Relaxed structures from a DFT study of the reaction Ni(CH2CHCH2)2* → Ni(CH2CHCH2)(CH2CHCH)* + H* on Ni-terminated δ-Ni2Si(100) (axes b < a < c) precovered with 4.8 I per nm²

They can include metastable forms and reference structures, such as a clean host or a free molecule. Learned potentials proposed many of the starting structures, and made any amorphous part.

A slab (I5Ni48Si24), relaxed in rev-vdW-DF2 with the first 32 atoms held:
77
Lattice="10.2355 0 0 -0.551 10.2207 0 0 0 25" pbc="T T F"
Ni 0.311 1.679 6
Ni 7.85 4.234 6
Ni 5.154 6.789 6
Ni 2.457 9.344 6
Ni 4.737 0.949 6.646
Ni 2.041 3.504 6.646
Ni 9.58 6.059 6.646
Ni 6.883 8.614 6.646
Si 9.008 0.055 6.872
Si 6.311 2.61 6.872
Si 3.615 5.165 6.872
Si 0.918 7.72 6.872
Si 2.542 1.332 7.232
Si -0.155 3.887 7.232
Si 7.384 6.443 7.232
Si 4.687 8.998 7.232
Ni 8.507 2.226 7.459
Ni 5.81 4.782 7.459
Ni 3.114 7.337 7.459
Ni 0.417 9.892 7.459
Ni 6.777 0.401 8.104
Ni 4.081 2.956 8.104
Ni 1.384 5.511 8.104
Ni 8.923 8.067 8.104
Ni 0.762 2.154 8.508
Ni 8.3 4.709 8.508
Ni 5.604 7.264 8.508
Ni 2.907 9.819 8.508
Ni 9.268 0.329 9.154
Ni 6.571 2.884 9.154
Ni 3.874 5.439 9.154
Ni 1.178 7.994 9.154
Si 4.997 1.225 9.32
Si 2.293 3.771 9.262
Si 9.833 6.332 9.331
Si 7.143 8.882 9.33
Si 8.738 2.469 9.788
Si 6.048 5.04 9.771
Si 3.351 7.588 9.767
Si 0.663 10.143 9.776
Ni 2.791 1.588 9.891
Ni 0.073 4.135 9.887
Ni 7.632 6.698 9.925
Ni 4.936 9.268 9.9
Ni 1.77 5.947 10.536
Ni 7.206 0.873 10.623
Ni 4.538 3.414 10.584
Ni 9.389 8.52 10.576
Ni 7.861 4.24 11.024
Ni 5.226 6.855 11.024
Ni 2.478 9.387 11.047
Ni 0.294 1.643 11.084
Ni 1.985 3.447 11.446
Ni 4.728 0.934 11.567
Ni 9.545 6.017 11.587
Ni 6.867 8.633 11.585
Si 3.571 5.12 11.951
Si 8.974 0.002 12.065
Si 6.222 2.569 12.103
Si 0.861 7.609 12.121
Si 2.521 1.286 12.195
Si 10.019 3.855 12.189
Ni 3.084 7.299 12.181
Si 4.665 8.977 12.224
Ni 5.778 4.769 12.334
Si 7.39 6.48 12.278
Ni 8.465 2.205 12.432
Ni 0.428 9.852 12.445
Ni 1.406 5.357 12.925
Ni 3.919 2.959 12.953
Ni 8.924 8.076 12.99
Ni 6.741 0.418 13.121
I 6.514 5.588 14.666
I 2.409 3.917 14.797
I 8.084 1.865 14.895
I 0.002 9.112 14.897
I 4.755 9.334 14.853
